optB86b-vdW gives monolayer HfSSe on monolayer ZrS2, Se-Hf-S from the bottom, in AbC AbC stacking (stacking listed bottom to top, anions in uppercase, layers strained to a common in-plane lattice constant) (remark: not checked against measurements; sensitive to the choice of valence shells) an interlayer gap Δz between the interfacial atomic planes of 2.971 Å.
rev-vdW-DF2 predicts that 2L MgI2 with antiparallel AbC-AcB stacking order (site order: bottom to top, uppercase = anion) (remark: not checked against measurements; sensitive to the choice of valence shells) has an interlayer gap Δz between the interfacial atomic planes of 3.509 Å.